First-principles data

Q: What does HSE06 give for the (11-20) face of LiSbO3 (lithium antimonate) in R-3c, #167 (10.4 Å film)?
A: The ⟨dNN⟩ is 1.903 Å, the slab thickness between the outermost nuclei is 9.890 Å and the shortest interatomic distance is 1.838 Å.